Simulation summary

## NaPbPt6O8 (space group Pm-3, no. 200), (211) surface plane
PBEsol results
WF: 4.9 eV

## MgAl2SiP4 (space group I-42m, no. 121)
HSE06 results
calculated direct band gap: 2.17 eV